TASK gives SrGeH6 [R-3m] a calculated E_gap of 1.9 eV.